tetragonal Ag1 Al1 Te4 Zn2 in #121 by r2SCAN+rVV10 => average Bader charge of Ag 0.13 e, average Bader charge of Zn 0.61 e, average Bader charge of Al 2.00 e, average Bader charge of Te -0.84 e
hexagonal Ca2 Mg1 Rh3 in #194 by DFT (r2SCAN) => elastic shear modulus 30.0 GPa, E 81.7 GPa, Poisson ratio 0.36, density ρ 6.18 g/cm³, K 97.6 GPa, universal anisotropy factor AU 1.3
orthorhombic Pt1 Sb1 Y1 in #62 by DFT (r2SCAN) => ΔHf -1.20 eV atom⁻¹
trigonal As6 Ca10 O24 Se1 in #147 by r2SCAN shifted to the HSE06 gap => absorption threshold for vertical transitions at α = 1 μm⁻¹ 4.63 eV, computed optical absorption onset relative to Eg 0.43 eV, absorption threshold for vertical transitions at α = 10 μm⁻¹ 5.89 eV, absorption coefficient at 589 nm from direct transitions 0.00 per μm, theoretical maximum power conversion efficiency of a 0.5 μm thick solar cell from direct absorption 0.0 %